Computed values

At the r2SCAN level, Zr3GeCN [#164] shows a colour CIELAB (L*) of 80, a colour CIELAB (a*) of -1, a colour CIELAB (b*) of 4 and a colour CIELAB (C*) of 5. According to r2SCAN, Mo6GaGe [#200] has a colour CIELAB (L*) of 81, a colour CIELAB (a*) of -1, a colour CIELAB (b*) of 0.00 and a colour CIELAB (C*) of 1. According to r2SCAN, Fe2Co [#65] has a colour CIELAB (L*) of 79, a colour CIELAB (a*) of 0.00, a colour CIELAB (b*) of 2 and a colour CIELAB (C*) of 2. At the r2SCAN level, Sc2MgMn [#123] shows a colour CIELAB (L*) of 74, a colour CIELAB (a*) of 3, a colour CIELAB (b*) of 2 and a colour CIELAB (C*) of 4. At the r2SCAN level, NiPd3Sn2 [#72] shows a colour CIELAB (L*) of 81, a colour CIELAB (a*) of -2, a colour CIELAB (b*) of 8 and a colour CIELAB (C*) of 8. At the r²SCAN+rVV10 level, CdIn4Sb4S [#160] shows a colour CIELAB (L*) of 70, a colour CIELAB (a*) of 0.00, a colour CIELAB (b*) of 5 and a colour CIELAB (C*) of 5. At the r2SCAN level, Rh3Pt [#12] shows a colour CIELAB (L*) of 92, a colour CIELAB (a*) of 0.00, a colour CIELAB (b*) of 3 and a colour CIELAB (C*) of 3. According to r2SCAN, SrCu5As3 [Cmcm] has a colour CIELAB (L*) of 68, a colour CIELAB (a*) of -3, a colour CIELAB (b*) of -6 and a colour CIELAB (C*) of 7.